Simulation summary

HSE06 gives Ag3NaBr3I [Cm] (remark: doubtful: it includes the strain energy of another functional's geometry) an energy relative to the composition-weighted average of Ag4Br3I and Na4Br3I in their I-42m forms of -1.637 meV per atom.